Calculated properties

## SnCo3Ge2 (P6/mmm), In on the Sn site (InSn), 1 in 6
HSE06 results
density of states within about 0.4 eV of the Fermi energy: 0.236 states/eV per atom